orthorhombic ordered Ge0.375Si0.625 (space group Amm2), (001) biaxial strain, ε = +4.5% by PBEsol => lowest zone-center optical phonon frequency (negative if imaginary) 77.68 cm-1
trigonal BGaSb2 (space group P3m1) by PBE => lowest zone-center optical phonon frequency (negative if imaginary) 50.86 cm-1
cubic ordered Sn0.25Si0.75C (space group P-43m), uniaxial strain ∥ [111]: -3.6%, transverse dimensions constant by PBEsol => lowest zone-center optical phonon frequency (negative if imaginary) 217.1 cm-1, relative permittivity εr (electronic contribution, averaged over directions) 8.001, static refractive index n(0) averaged over directions 2.829
rock-salt ScN (space group Fm-3m), -1.5% biaxial strain in the (001) plane by PET-MAD-S 1.6 (machine-learned potential) => lowest zone-center optical phonon frequency (negative if imaginary) 342.8 cm-1
Mn2FeNi3 (space group Cmmm) by MEAM (force field) (remark: doubtful: it relaxed to a cell whose proportions differ from the given one's by over 8%) => lowest zone-center optical phonon frequency (negative if imaginary) 143.3 cm-1
orthorhombic ordered Sc0.5Al0.5N (space group Pna21), -2.25% biaxial strain in (100), no Poisson relaxation by PBEsol => lowest zone-center optical phonon frequency (negative if imaginary) 128.5 cm-1, relative permittivity εr (electronic contribution, averaged over directions) 5.973, static refractive index n(0) averaged over directions 2.444
Sn3S5Se (space group P3m1) by PET-OMat-S+D3(BJ) (machine-learned potential) => lowest zone-center optical phonon frequency (negative if imaginary) 19.58 cm-1
zinc-blende AsGa, +3% strain applied along the [110] axis by LDA => lowest zone-center optical phonon frequency (negative if imaginary) 262.2 cm-1
ZnSnN2 (space group P3m1) by PET-OMAD-S+D3(BJ) (machine-learned potential) => lowest zone-center optical phonon frequency (negative if imaginary) 86.91 cm-1
rhombohedral AgF5Li4 (space group R-3m) by PET-MAD-S 1.6 (machine-learned potential) => lowest zone-center optical phonon frequency (negative if imaginary) 56.53 cm-1
cubic Cl6Cs2Ti (space group Fm-3m), 1.5 GPa by PBE => lowest zone-center optical phonon frequency (negative if imaginary) 55.84 cm-1
Hg2SeTe (space group P-4m2), +5.4% shear strain between [110] and [001] by PBEsol => lowest zone-center optical phonon frequency (negative if imaginary) 16.72 cm-1
WC-type MoN, +2% strain applied along the [1-100] axis by PET-MAD-S 1.6 (machine-learned potential) => lowest zone-center optical phonon frequency (negative if imaginary) 304.1 cm-1
rhombohedral ordered Hg0.5Zn0.5Te (space group R3m) by r2SCAN => lowest zone-center optical phonon frequency (negative if imaginary) 26.86 cm-1
zinc-blende SZn (space group F-43m), (001) biaxial strain, ε = -1% by PBEsol => lowest zone-center optical phonon frequency (negative if imaginary) 284.5 cm-1
NiAs-type CuSn by LDA => lowest zone-center optical phonon frequency (negative if imaginary) 125.2 cm-1
rhombohedral AgAlSSe (space group R3m), (0001) biaxial strain, ε = -1.5% by r2SCAN+D3(BJ) => lowest zone-center optical phonon frequency (negative if imaginary) 39.60 cm-1
tetragonal AlAs3In2 (space group I-4m2) by PBE => lowest zone-center optical phonon frequency (negative if imaginary) 51.66 cm-1
cubic F6Rb2Te (space group Fm-3m) by PBEsol => lowest zone-center optical phonon frequency (negative if imaginary) 21.68 cm-1
1T-SSeSn, uniaxial strain ∥ [11-20]: +3.6%, transverse dimensions constant by PBE+D3(BJ) => lowest zone-center optical phonon frequency (negative if imaginary) 134.8 cm-1
cubic Cs2F6Ge (space group Fm-3m), constrained to the Cs2SiF6 lattice by PET-MAD-S 1.6+D3(BJ) (machine-learned potential) => lowest zone-center optical phonon frequency (negative if imaginary) 80.22 cm-1
hexagonal MoN2Ti (space group P-6m2) by r2SCAN => lowest zone-center optical phonon frequency (negative if imaginary) 107.8 cm-1
tetragonal Cl5Rb3Zn (space group I4/mcm) by PET-OMat-S (machine-learned potential) => lowest zone-center optical phonon frequency (negative if imaginary) 27.08 cm-1
In3GaSb4 (space group Cm) by PBE => lowest zone-center optical phonon frequency (negative if imaginary) 29.40 cm-1